According to r²SCAN, H-doped Au Σ5 (210)[001] symmetric tilt grain boundary (fcc) (most stable interstitial site, one solute atom per 0.76 nm²) (remark: this method missed its lab check) has a segregation energy from interstitial solution in bulk gold (negative when the solute is bound) of -0.38 eV.
According to r²SCAN, a Zn atom (bonded to 3 O and 1 H; to 5 O without the defect; 1.71 Å from the defect) at an O vacancy holding one H (charge -1; as H on metal; the missing O was bonded to 1 In and 3 Zn; nearest metals Zn at 1.9 Å, Zn at 2.1 Å, In at 2.3 Å, Zn at 2.4 Å and Zn at 2.8 Å) in non-crystalline In-Zn oxide of metal composition In:Zn = 1:2 (remark: not checked against measurements; a learned potential made the glass; it may ionize in a larger cell; metals trap two of the electrons, and in HSE06 such forms are almost never as stable as charge +1; without the cell's charged background, about 0.2 eV higher per unit of positive charge; with the core hole its sign may differ) has an initial-state Zn 1s binding energy relative to the average for zinc in the defect-free film of 0.71 eV and a defect-induced initial-state shift in the Zn 1s binding energy of the same atom of 0.17 eV.
According to DD-r²SCAN, an Os dopant on a Mg site in magnesium monoxide (net spin 2 μB at charge +2 and 1 μB at charge +1) has a total mass-weighted distortion ΔQ (+2/+1) of 1.07 amu^½ Å and a largest atomic displacement between the +2 and +1 charge states of 0.10 Å.
At the RPBE//rev-vdW-DF2 level, Rh(CH$_2$CHCH$_2$)(CO)$_2$ adsorbed on Si-terminated MnP-structured RhSi(011) (b < a < c) precovered with 7.6 I nm⁻² (1.58 nm² cell) (remark: the same calculation in rev-vdW-DF2 missed its lab check on clean surfaces; an adsorbed state may be short-lived) shows a ΔE$_{ads}$ (negative for stable adsorption) of 0.35 eV.
At the r²SCAN+rVV10 level, a free-standing (100) slab of polar orthorhombic (Pca21) HfO$_2$ with 6 cation layers (polar axis c, with 2 NH3 taken up on each face per 25 Å² cell) (remark: not checked against measurements; the lowest empty level may be a vacuum state; it may have no barrier to the lower form; sensitive to the arrangement of H; only metastable; the k-mesh can miss a band edge) shows an electron affinity χ (two-surface average) of 0.47 eV and a theoretical energy gap (counting any surface states) of 3.91 eV.
At the r²SCAN ΔSCF on HSE06 geometries level, an O atom (bonded to 2 Si at 1.60 to 1.65 Å with an angle of 159°; 2.9 Å from the defect's centre; 0.4 Å into the amorphous SiO2 from the interface) at interstitial H (charge -1; 1.1 Å into the amorphous SiO2 from the interface) in a stack of SiO$_2$/Si(110) (remark: atoms' shifts narrowly missed their lab check; one small model of the interface) shows a ΔBE (O 1s, same atom, with defect minus without) of -0.51 eV.
At the harmonic transition-state theory on rev-vdW-DF2 level, the reaction Ir(EtCp)* → Ir* + (EtCp)* on Ir(100) (remark: this method missed its lab check on barriers; DFT didn't follow the whole path) shows a base-10 logarithm of the forward reaction rate constant in s⁻¹ at 200 °C of -2.6, a base-10 logarithm of the forward reaction rate constant in s⁻¹ at 300 °C of 0.1, a base-10 logarithm of the forward reaction rate constant in s⁻¹ at 400 °C of 2.0 and a log10 of the reverse rate constant in s⁻¹ at 300 °C, per site at unit coverages of -0.2.
At the HISS level, a Si dangling bond (backed by three Si) with added NH2 near the interface of SiO2 on Si0.75Ge0.25(001) strained to Si (0.8 Å into the Si0.75Ge0.25 from interface 2) (remark: one site in one model; the site was built around H, so may be tight; a lower structure may be missing; its depth differs with its charge; not checked against measurements) shows a ΔE of passivation with N$_2$ and H$_2$ molecular references at E$_F$ = E$_{midgap}$(Si$_{0.75}$Ge$_{0.25}$), negative = exothermic of -2.16 eV and a reaction energy for defect + NH$_3$ → passivated defect + 1/2 H$_2$ (negative if exothermic), Fermi level at midgap of Si$_{0.75}$Ge$_{0.25}$ of -0.94 eV.
At the r²SCAN level, an O atom (bonded to 1 In and 2 Ga; to 2 In and 1 Ga without the defect; 2.40 Å from the defect) at interstitial H (charge -1; as H on metal; nearest metals Zn at 1.7 Å, Ga at 2.0 Å, In at 2.2 Å, In at 2.3 Å and Zn at 2.9 Å) in amorphous In-Ga-Zn oxide (In:Ga:Zn = 2:3:1) (remark: such values missed their lab check; a learned potential made the glass; usually not the lowest form at this charge) shows a ¹⁷O NMR quadrupolar coupling parameter C_Q of -3.92 MHz and a quadrupolar asymmetry parameter η$_Q$ of 0.58.
At the PBEsol on HSE06 geometries level, Ge on Al's site next to S on N's site in wurtzite AlN (space group P63mc) (charge +1, spin 1/2, about Cs symmetry) (remark: this charge is never the stable one) shows a N↑ − N↓ summed over all Al atoms of 0.19 electrons, a N↑ − N↓ summed over all Ge atoms of 0.31 electrons, a N↑ − N↓ summed over all N atoms of 0.50 electrons and a N↑ − N↓ summed over all S atoms of 0.00 electrons.
At the r²SCAN+rVV10 level, a gain peak (mostly the O-H stretch of hydrogen-bonded OH bonded to Si; the lower in wavenumber of 2 such) in the infrared difference spectrum (after less before, reacting groups only, field normal to the surface, 20 cm-1 line width) of the step O-MoCl4* + H2O → O-MoCl3(OH)* + HCl (earlier: MoCl5 binds at O-H and loses Cl as HCl) on α-cristobalite SiO2(101) with 4.9 single silanols per nm² (1.6 nm² cell) (remark: not checked against measurements; the product may have lower forms) shows an increase in infrared intensity per cell (equivalent single line of the same height) of 84 km/mol.
According to HSE06 on r²SCAN geometries, an O atom (bonded to 3 In and 1 Zn; 2.71 Å from the defect) at an O vacancy (charge 0; the missing O was bonded to 3 In and 2 Zn; nearest metals In at 1.5 Å, In at 2.3 Å, In at 2.4 Å, Zn at 2.4 Å and Zn at 2.5 Å) in amorphous oxide with a metal composition of In:Ga:Zn = 4:1:1 (remark: such values missed their lab check; a learned potential made the glass) has a ¹⁷O NMR quadrupolar coupling parameter C_Q of -1.96 MHz.